Calculations on indium(001) on molybdenum monoboride (001) with r2SCAN+rVV10 yield a work of interfacial separation of 1.95 J m⁻², a shortest interatomic distance across the interface of 2.38 Å and a contact potential difference V_CPD of -0.59 eV. Calculations on VRh3(110) on cobalt monosilicide (110) with r2SCAN+rVV10 yield a work of interfacial separation of 4.48 J m⁻², a shortest interatomic distance across the interface of 2.24 Å and a contact potential difference V_CPD of -0.90 eV. With r2SCAN with HSE06 band edges, we obtain for TiSb2 on c-BN(001) (remark: this method failed its lab check) an electron injection barrier of 2.83 eV and a hole injection barrier of 2.96 eV. With r2SCAN with HSE06 band edges, we obtain for a film of CuZn on boron phosphide (001) (remark: this method failed its lab check) an electron injection barrier of 1.04 eV and a hole injection barrier of 0.91 eV. Calculations on hafnium triselenide (001) on silicon diselenide (110) with r2SCAN+rVV10 yield a work of interfacial separation of 0.19 J m⁻², a shortest interatomic distance across the interface of 3.46 Å and an interface dipole barrier of 0.01 eV. Calculations on In0.4375Ga0.5625As/In0.5625Ga0.4375As0.125P0.875 on InP(001) with HSE06+SOC yield a barrier height for electrons going from In0.4375Ga0.5625As to In0.5625Ga0.4375As0.125P0.875 of 0.414 eV, a barrier height for holes going from In0.4375Ga0.5625As to In0.5625Ga0.4375As0.125P0.875 of 0.228 eV, a computed bandgap of In0.4375Ga0.5625As of 0.627 eV and a computed bandgap of In0.5625Ga0.4375As0.125P0.875 of 1.270 eV. Calculations on the interface between CuPd(110) and lithium niobate (11−20) with r2SCAN+rVV10 with HSE06 band edges yield an electron injection barrier of 1.07 eV. With r²SCAN, we obtain for oxygen at an interfacial interstitial position in the NiGe(010)/Ge(001) contact (sheet concentration of 0.78×10¹⁴ atoms/cm²) (remark: another sort of site lies lower; an idealized interface; this method failed its lab check) an E_seg (from bulk Ge) of -0.45 eV and an energy to transfer the dopant from the NiGe interior to the interface of -1.63 eV. With r²SCAN, we obtain for Fe in place of Al or Ga at the interface of Al0.5Ga0.5As on GaAs(001) (1.56×10¹⁴ per cm²) an energy at the Ga site in bulk GaAs relative to the main interface site of 0.00 eV, an energy change on moving the impurity from the main interface site to the gallium site in the eighth atomic layer of GaAs of 0.00 eV, an E(Ga site, 4th atomic layer of GaAs) − E(main interface site) of 0.00 eV, an E_rel (Ga site, GaAs atomic layer 2, main interface site = 0) of 0.01 eV, an E(Al site, 1st atomic layer of Al0.5Ga0.5As) − E(main interface site) of 0.01 eV and an E(Ga site, 1st atomic layer of Al0.5Ga0.5As) − E(main interface site) of 0.00 eV. Calculations on P42/ncm AuBr(001) on P-4m2 InGaAs2(001) [zincblende (100)] with r2SCAN+rVV10 yield a work of interfacial separation of 0.30 J m⁻², a shortest interatomic distance across the interface of 3.29 Å and an interface dipole barrier of -0.47 eV. With r2SCAN with HSE06 band edges, we obtain for a film of CuAl on SiGe(100) (remark: this method failed its lab check) an electron injection barrier of 0.68 eV and a hole injection barrier of 0.35 eV. With r2SCAN+rVV10, we obtain for niobium ditelluride (20-1) on gallium selenide (0001) [P63/mmc] a shortest interatomic distance across the interface of 3.78 Å and an interface dipole barrier of 0.33 eV.